{"compound": "ThW6Te8", "space_group": "R-3", "method": "r2SCAN+rVV10", "calculated lowest direct bandgap [eV]": 0.56}